DFT (PBEsol) gives LaCsTe2 (space group No. 160) an average volume per atom of 41.7 Å³ per atom.